* clean (111) surface of copper, HfCl4 adsorbed on a full inhibitor layer of ethanol (bound by EtOH → C2H5O* + ½ H2; 4.7 per nm²), less one molecule per cell,, slab cell with a surface area of 1.48 nm²: r²SCAN+rVV10 (remark: includes a rearrangement of the surface; the inhibitors move aside, over an unknown barrier) d_min(Cl_molecule–Cu_surface) 2.37 Å, d_min(Hf_molecule–Cu_surface) 2.85 Å, nearest-neighbour distance from the molecule's Hf to inhibitor O 1.89 Å, Δz of the precursor's Hf from the undisturbed layer's top heavy atom, positive above it -0.5 Å, net Bader charge of the adsorbed molecule -0.17 e